First-principles data

[hybrid DFT (HSE06)] CsTlHgBr4 (space group P21/m): computed E_gap = 3.38 eV
[DFT (r2SCAN)] LaPdCuSi₂ (space group I4̄m2, #119): hyperbolic bandwidth = 0.00 eV, interband ε2 averaged over 800–2500 nm = 19
[DFT (r2SCAN)] MgPd₂Al (space group Fm3̄m, #225): average QTAIM charge of Mg = 1.61 e, average QTAIM charge of Pd = -1.58 e, average QTAIM charge of Al = 1.55 e
[DFT (r2SCAN)] V₃CrFe₂ (space group Cmmm, #65): mean V Bader volume = 11.0 Å³, mean Cr Bader volume = 13.8 Å³, mean Fe Bader volume = 14.9 Å³
[DFT (r2SCAN)] ordered MgIn₀.₈Ga₀.₂ (space group P4/mmm, #123): ωp = 8.91 eV, square root of the mean-square Fermi velocity = 13.5 ×10⁵ m/s, ρ·λ = 8.81 ×10⁻¹⁶ Ω m², minimum plasma frequency = 8.20 eV, largest principal plasma frequency = 9.24 eV, resistivity–mean free path product along the best axis = 8.36 ×10⁻¹⁶ Ω m²
[DFT (r2SCAN)] Dy (space group R-3m): smallest dysprosium–dysprosium separation d_min = 3.53 Å
[r2SCAN+rVV10] GeTe (germanium telluride) (space group R3̄m, #166): 4s-projected local density of states at the Fermi level per eV per germanium atom = 0.019, 4p-projected local density of states at the Fermi level per eV per germanium atom = 0.039, 5s-projected local density of states at the Fermi level per eV per tellurium atom = 0.004, 5p-projected local density of states at the Fermi level per eV per tellurium atom = 0.041
[r2SCAN+rVV10] MgAl2Se4 (space group P-42m): m* of holes parallel to the (001) plane = 0.85 m₀, effective hole mass along the crystallographic c axis = 25 m₀